DFT results

VRu6Ga5 (Immm) by r2SCAN meta-GGA → interband ε2 (3 eV) 20, interband ε2 (5 eV) 8.0